1. gas-phase reaction SiH3(NH2) → SiH2(NH2) + H: a collision-limit estimate on PBE0-D3(BJ) (remark: not checked against measurements) log10 of an upper bound on the high-pressure rate constant in s⁻¹ at 200 °C -22.9, log10 of an upper bound on the high-pressure rate constant in s⁻¹ at 300 °C -16.0, log10 of an upper bound on the high-pressure rate constant in s⁻¹ at 400 °C -11.1
2. AlN(0001), with NH2 on three in four of the top Al atoms and NH3 on the rest, carrying the product of Ru(tmm)(CO)3 → Ru(tmm)(CO)2* + CO, H2 adsorbed, 1.00 nm² supercell, gas pressure 10 Pa: transition-state theory on ωB97M-V//r2SCAN+rVV10 (remark: not checked against measurements; the polar slab has an unscreened field; the precursor's own reaction is doubtful) log10 θeq of the intact molecule at 250 °C, neglecting reactions -7.0